DFT results

At the r2SCAN meta-GGA level, Ni2CoTe2 (space group R-3m) shows a bulk modulus of 78 GPa.